Computed values

Cu2ZrSeS2 [Cm] by hybrid DFT (HSE06) => cell volume per atom 20.0 Å³/atom
CuCo5 [P-62m] by hybrid DFT (HSE06) => theoretical electronic band gap 0.00 eV
Pt3Ge [Pm-3m], keeping the Ni3Ge lattice by hybrid DFT (HSE06) => theoretical electronic band gap 0.00 eV
NbAgCu4 [F-43m] by PET-OMAD-S (machine-learned potential) (remark: without LO-TO splitting) => maximum zone-center phonon frequency (no LO-TO splitting) 359 1/cm
Na2YScS4 [P-3m1] by DFT (PBEsol) => theoretical minimum direct energy gap 2.312 eV
Ti3MoAl2 [P4/mmm] by DFT (PBEsol) => elastic modulus C33 178.0 GPa, elastic modulus C44 64.03 GPa, direction-averaged Drude plasma frequency 2.640 eV, in-plane Drude plasma frequency 2.812 eV, c-axis unscreened plasma energy 2.256 eV, bulk resistivity × MFP, directional mean 19.89 10⁻¹⁶ Ω m²
Sr4ZnAl [P4/mmm] by hybrid DFT (HSE06) => theoretical electronic band gap 0.00 eV
LiK2BiCl6 [R3], keeping the LiAg2BiCl6 lattice by DFT (PBEsol) => lowest ω_opt(Γ) (< 0 if imaginary) 10.22 1/cm, average ε∞ 3.563, static refractive index n(0) averaged over directions 1.888, extraordinary minus ordinary refractive index 0.018
hexagonal FeGe [P6/mmm], +3% biaxial strain in the (10-10) plane by DFT (r2SCAN) => magnetization M 1.17 μB/atom [experimental value: unstrained FeGe (B20, P213): saturation moment per atom 0.5 μB (bulk, field-saturated helimagnet)]
SrB2PtO6 [R-3], pressurized to 2 GPa by revPBE0 => theoretical electronic band gap 4.85 eV
sodium carbide [Immm] by BEEF-vdW => theoretical electronic band gap 3.65 eV
Al2PAs [Pmc21], on the lattice of Al2PSb by MGGAC => theoretical minimum direct energy gap 2.721 eV
CaAlGaTe4 [Ama2] by DFT (r2SCAN) => density 4.787 g/cm3, ⟨dNN⟩ 2.737 Å, lattice parameter a 11.54 Å, cell length b 11.52 Å, lattice parameter c 6.758 Å, mean nearest-neighbour (NN) distance of aluminum for a coordination number of 4 2.637 Å
MgSc2SnO6 [R3], pressurized to 12 GPa by hybrid DFT (HSE06) => theoretical electronic band gap 6.03 eV
Ti2Ta3 [R-3m] by SevenNet-0 (machine-learned potential) => elastic modulus C44 9.54 GPa, polycrystalline Poisson's ratio ν (Hill average) 0.471, longitudinal sound velocity vl (polycrystalline) 3.694 km s⁻¹, shear sound speed (polycrystalline) 0.861 km s⁻¹, elastic Debye temperature θD 112.0 K
CaLa2Ru [P4/mmm] by DFT (r2SCAN) => formation enthalpy -0.11 eV/atom